When orthorhombic BaPbTiSnO6 (Pmmm) is calculated with hybrid DFT (HSE06) (remark: doubtful: the cell and its end members may not have kept one structure), the energy of mixing from Ba2TiSnO6 and Pb2TiSnO6 in the P4/mmm structure is 1.464 meV/atom.